DFT results

(111)-oriented copper with 6.1 × 10¹⁴ nitrogen atoms/cm² added to its bare surface, recoil ejection of N from the surface, 6.124 eV N recoil perpendicular to and away from the surface, site 0.16 Å below the outermost atom, 4 N–Cu surface bonds, cell area 0.66 nm², 0 K, one run; r2SCAN molecular dynamics; magnetisation integrated within the N's atomic spheres at t = 5.98 fs 0.00 μB; magnetisation integrated within the N's atomic spheres at t = 12.76 fs 0.59 μB; magnetisation integrated within the N's atomic spheres at t = 19.92 fs 1.03 μB; magnetisation integrated within the N's atomic spheres at t = 31.91 fs 1.62 μB; magnetisation integrated within the N's atomic spheres at t = 47.44 fs 1.79 μB; magnetisation integrated within the N's atomic spheres at t = 64.29 fs 1.86 μB
freestanding 1L h-BN, recoil ejection of N from the surface, single trajectory, 20.71 eV given to the N on top of the slab (3 N-B bonds to the surface), directed 25° off the outward normal along a random unobstructed azimuth, 4.06 nm² lateral cell, 0 K; r2SCAN molecular dynamics; magnetisation integrated within the N's atomic spheres at t = 3.8 fs 0.00 μB; magnetisation integrated within the N's atomic spheres at t = 7.41 fs 0.00 μB; magnetisation integrated within the N's atomic spheres at t = 10.92 fs 0.00 μB; magnetisation integrated within the N's atomic spheres at t = 16.1 fs 1.08 μB; magnetisation integrated within the N's atomic spheres at t = 22.26 fs 1.26 μB; magnetisation integrated within the N's atomic spheres at t = 29.6 fs 1.51 μB